Computed values

LAK on r2SCAN geometries gives an In atom (bonded to 5 O; to 6 O without the defect; 2.37 Å from the defect) at an O vacancy (charge +2; the missing O was bonded to 2 In and 2 Zn; nearest metals Zn at 2.2 Å, In at 2.3 Å, In at 2.4 Å, Zn at 2.5 Å and Zn at 3.4 Å) in amorphous form of InGaZnO$_4$ (remark: such values missed their lab check, which had only other elements; a learned potential made the glass) a quadrupole coupling C_Q of ¹¹⁵In of -158 MHz.
DFT (r2SCAN) predicts that an In atom (bonded to 6 O at 2.10 to 2.60 Å) in amorphous 2:1:1 indium-gallium-zinc oxide (non-defective cell, melt-quench realization 7) (remark: such values missed their lab check, which had only other elements; a learned potential made the glass) has a quadrupole coupling C_Q of ¹¹⁵In of 149 MHz and a field-gradient asymmetry η of 0.66.
HSE06 on r2SCAN geometries predicts that an In atom (bonded to 6 O; 2.76 Å from the defect) at an O vacancy holding two H (charge +2; as one H on metal and a hydroxyl; the missing O was bonded to 4 In; nearest metals In at 1.9 Å, In at 2.2 Å, In at 2.3 Å, In at 2.5 Å and In at 3.7 Å) in amorphous In2O3 (remark: such values missed their lab check, which had only other elements; a learned potential made the glass; the sign means little, as η is near 1) has a quadrupole coupling C_Q of ¹¹⁵In of -215 MHz.
LAK on r2SCAN geometries gives an In atom (bonded to 5 O; 3.23 Å from the defect) at an O vacancy holding one H (charge +1; as H on metal; the missing O was bonded to 1 In, 1 Ga and 1 Zn; nearest metals Ga at 1.8 Å, In at 2.1 Å, Zn at 2.4 Å, In at 3.2 Å and Zn at 3.3 Å) in amorphous 4:2:3 indium-gallium-zinc oxide (remark: such values missed their lab check, which had only other elements; a learned potential made the glass; the sign means little, as η is near 1) a quadrupole coupling C_Q of ¹¹⁵In of -132 MHz.